Sc₃Rh₂Ga₉ (space group Immm, orthorhombic), (130) face; r2SCAN (remark: perhaps lowered by a distortion); E_surf 1.28 J m⁻²
HgZn2Se3 (space group Cc), (010) surface; r2SCAN; E_surf 0.30 J m⁻²